## a Ga vacancy near the interface of SiO2 on the polar faces of Al0.25Ga0.75N, 0.8 Å into the Al0.25Ga0.75N from interface 1, the metal face, (0001), of Al0.25Ga0.75N against SiO2, at a site bonded to 3 N + 1 O
HSE06 results
remark: one site in one model; a metastable level; includes a wider rearrangement of the stack; not converged with the cell's size; this method missed its lab check
transition level above valence band of Al0.25Ga0.75N (0/-1): 2.14 eV
transition level below conduction band of Al0.25Ga0.75N (0/-1): 1.58 eV
transition level above valence band of amorphous SiO2 (0/-1): 3.11 eV
transition level below conduction band of amorphous SiO2 (0/-1): 4.36 eV
transition level above valence band of Al0.25Ga0.75N (-1/-2): 2.19 eV
transition level below conduction band of Al0.25Ga0.75N (-1/-2): 1.53 eV

## an N vacancy with added H near the interface of Si3N4 on the polar faces of Al0.25Ga0.75N, 1.4 Å into the amorphous Si3N4 from interface 2, the N face, (000-1), of Al0.25Ga0.75N against Si3N4
HISS results
remark: one site in one model; one charge is only metastable; the passivant doesn't stay bonded at the defect; its depth differs with its charge; the same calculation in HSE06 missed its lab check
transition level above valence band of Al0.25Ga0.75N (+2/+1): 5.72 eV

## O interstitial near the Al2O3/Al0.25Ga0.75N(0001) interface, depth 3.8 Å in a-Al2O3 from interface 1 (Ga-face Al0.25Ga0.75N (0001) against Al2O3), coordinated by 2 Al and 1 O at q = 0, by 3 Al at q = -2
TASK results
remark: one site in one model; a metastable level in HSE06; the same calculation in HSE06 missed its lab check
transition level above valence band of Al0.25Ga0.75N (0/-1): 0.85 eV
transition level above valence band of Al0.25Ga0.75N (-1/-2): 0.74 eV